First-principles data

When the (101) face of CaCo2As2 [I4/mmm] (7.5 Å thick film) is calculated with MACE-MPA-0 (machine-learned potential), the surface energy γ is 0.95 J/m2.